Formula & Space group & System & Method & Remark & Electron affinity [eV] \\
\hline
SbSe$_2$(20$\bar{1}$) slab & C2/m, No. 12 & outermost layer Se, subsurface Se and Sb, from the bulk band edges & r2SCAN+rVV10 & - & 4.33 \\
thallium gallium ditelluride (TlGaTe$_2$) & I4/mcm, No. 140 & (100) slab, outermost layer Te, subsurface TlGa, from the bulk band edges & r2SCAN+rVV10 & - & 4.71 \\
dipotassium tetrafluoroberyllate (K$_2$BeF$_4$) & Pnma, No. 62 & (010) slab, outermost layer F, subsurface K$_2$BeF$_2$, from the bulk band edges & r²SCAN & - & 0.24 \\
AgRhF$_6$(111) slab & P$\bar{1}$, No. 2 & outermost layer 0.5 F (out of AgRhF$_2$), subsurface half a layer of F, half a layer of AgRhF$_2$, half a layer of F, 2 F, AgRhF$_{1.5}$ (out of AgRhF$_2$) and 2 F, from the bulk band edges & r²SCAN & - & 7.87 \\
NaBa2ReO6 & Fm-3m & (100) surface, ending in half a plane of Ba over O, from the bulk band edges & r²SCAN & - & 1.86 \\
tetragonal yttrium oxide fluoride(101) slab & - & outermost layer OF, subsurface Y, from the bulk band edges & r²SCAN & - & 0.84 \\
Y4C3 & I-43d & (110) surface, ending in half a plane of Y over Y, from the bulk band edges & HSE & - & 2.18 \\
Sr$_2$Hf$_3$O$_8$(31$\bar{1}$) slab & C2/m, No. 12 & outermost layer 2 O, subsurface Hf, from the bulk band edges & HSE & - & 1.35 \\
(010)-oriented AlScSr2Se5 surface & Cmc21 & outermost layer half a plane of Se, subsurface Se, from the bulk band edges & HSE & - & 4.18 \\
Ga(NH3)F3 & Aem2 & (100) surface, ending in half a plane of F over H, from the bulk band edges & r2SCAN+rVV10 & - & 2.48 \\
TmBi$_2$O$_4$Cl(102) slab & P4/mmm, No. 123 & outermost layer O, subsurface O and Bi, from the bulk band edges & r²SCAN & 4f levels left out & 4.08 \\
C$_4$H$_6$DyFO$_6$(11$\bar{1}$) slab & C2/m, No. 12 & outermost layer half a layer of H$_4$O$_2$, subsurface H, from the bulk band edges & r2SCAN+rVV10 & 4f levels left out & 1.86 \\
Ca3Si8P14 & P21/c & (010) surface, ending in 3 P over 3 Si, from the bulk band edges & HSE & - & 3.84 \\
CrVO4-type VPO4 & Cmcm & (001) surface, ending in half a plane of V over O, from the bulk band edges & r2SCAN+U & - & 3.71 \\
lanthanum fluoroselenide (LaSeF) & P6$_3$/mmc, No. 194 & (10$\bar{1}$0) slab, outermost layer F (out of LaF), subsurface La (out of LaF) and 2 Se, from the bulk band edges & HSE & - & 2.93 \\
GaAl$_3$As$_4$(100) slab & P$\bar{4}$3m, No. 215 & outermost layer Al (out of GaAl), subsurface 2 As, from the bulk band edges & HSE & - & 3.72 \\
Ba$_2$FeO$_3$F(001) slab & P4/nmm, No. 129 & outermost layer F, subsurface Ba, from the bulk band edges & HSE & - & 0.61 \\
LiBS$_2$O$_8$(001) slab & Pc, No. 7 & outermost layer half a layer of O, subsurface half a layer of O and S, from the bulk band edges & HSE & - & 2.29 \\
platinous sulfide (PtS) & P4$_2$/m, No. 84 & (001) slab, outermost layer half a layer of Pt, subsurface 2 S, from the bulk band edges & HSE & - & 5.07 \\
SrLaAgTe$_3$(011) slab & Cmcm, No. 63 & outermost layer Ag, subsurface Te, from the bulk band edges & HSE & - & 4.17 \\
Mg$_4$Se$_3$S(010) slab & Pmn2$_1$, No. 31 & outermost layer Mg$_2$Se$_2$, subsurface Mg$_2$SeS, from the bulk band edges & r2SCAN+rVV10 & - & 3.17 \\
Sb3AsSe6 & P21/m & (10-1) surface, ending in Se over Sb, Se and Sb, from the bulk band edges & r2SCAN+rVV10 & - & 4.95 \\
Al$_8$SbAs$_7$(110) slab & F$\bar{4}$3m, No. 216 & outermost layer Al$_4$SbAs$_3$, subsurface Al$_4$As$_4$, from the bulk band edges & r²SCAN & - & 4.03 \\
trimagnesium dinitride (Mg$_3$N$_2$) & Ia$\bar{3}$, No. 206 & (110) slab, outermost layer Mg$_3$N, subsurface 2 N, from the bulk band edges & r²SCAN & - & 2.43 \\